First-principles data

At the r2SCAN+rVV10 level, monoclinic HfO₂(111̄) on top of tetragonal WSi₂(001) (remark: this method missed its lab check) shows a bulk static εr of the film material along the surface normal of 16.7 and a bulk ε∞ of the film material along the surface normal of 4.52.

At the r2SCAN+rVV10 level, tetragonal LaOBr(001) on top of rutile RuO₂(100) (remark: this method missed its lab check) shows a bulk static εr of the film material along the surface normal of 11.1 and a bulk ε∞ of the film material along the surface normal of 4.27.

According to r2SCAN+rVV10, cubic ZrO₂(110) (distorted by relaxation) on top of hexagonal WC(112̄0) (remark: this method missed its lab check) has a bulk static εr of the film material along the surface normal of 37.8 and a bulk ε∞ of the film material along the surface normal of 5.33.

According to r2SCAN+rVV10, tetragonal MgF₂(100) on top of hexagonal Co(101̄1) (remark: this method missed its lab check) has a bulk static εr of the film material along the surface normal of 5.29 and a bulk ε∞ of the film material along the surface normal of 1.96.

At the r2SCAN+rVV10 level, monoclinic HfZrO₄(001) on top of cubic TaN(100) (remark: this method missed its lab check) shows a bulk static εr of the film material along the surface normal of 19.9 and a bulk ε∞ of the film material along the surface normal of 4.82.

According to r2SCAN+rVV10, rock-salt MgO(100) on top of cubic VN(100) (remark: this method missed its lab check) has a bulk static εr of the film material along the surface normal of 9.38 and a bulk ε∞ of the film material along the surface normal of 3.01.

According to r2SCAN+rVV10, cubic BaF₂(111) on top of α-W(111) (remark: this method missed its lab check) has a bulk static εr of the film material along the surface normal of 7.33 and a bulk ε∞ of the film material along the surface normal of 2.30.

According to r2SCAN+rVV10, cubic BaF₂(111) on top of α-Ta(110) (remark: this method missed its lab check) has a bulk static εr of the film material along the surface normal of 7.33 and a bulk ε∞ of the film material along the surface normal of 2.30.

At the r2SCAN+rVV10 level, cubic MgAl₂O₄(110) on top of bcc Nb(110) (remark: this method missed its lab check) shows a bulk static εr of the film material along the surface normal of 7.88 and a bulk ε∞ of the film material along the surface normal of 2.94.

At the r2SCAN+rVV10 level, R-3c Al2O3(0001) on monolayer MoS2 (remark: this method missed its lab check) shows a bulk static εr of the film material along the surface normal of 11.2 and a bulk ε∞ of the film material along the surface normal of 3.08.

According to r2SCAN+rVV10, trigonal Ca(OH)₂(0001) on top of hexagonal Ru(0001) (remark: this method missed its lab check) has a bulk static εr of the film material along the surface normal of 4.34 and a bulk ε∞ of the film material along the surface normal of 2.49.

At the r2SCAN+rVV10 level, Fm-3m BaF2(111) on monolayer ZrS2 (remark: this method missed its lab check) shows a bulk static εr of the film material along the surface normal of 7.33 and a bulk ε∞ of the film material along the surface normal of 2.30.